Calculated properties

Task: estimate the r²SCAN result for a dilute Hf solute in A15 Nb3Ge [Pm-3n].
Answer: enthalpy of solution of Hf substituting for Ge -0.57 eV, ΔH_sol(Hf on Ge site) at saturation -0.02 eV and Hf_Ge defect relaxation volume ΔV_rel 6.6 Å^3